HSE06 predicts that Ir on Sn's site in rutile SnO2 [P42/mnm] (charge +2, spin 1/2, about D2h symmetry, nucleus: Sn with 6 O at 2.05 to 2.08 Å, 5.87 Å from the atom with the most spin, mean of 4 alike) (remark: the isotropic part lacks core polarization) has an a$_{iso}$(¹¹⁹Sn) of 7.69 MHz and an anisotropic ¹¹⁹Sn hyperfine coupling constant b (A∥ = a + 2b) of -0.69 MHz.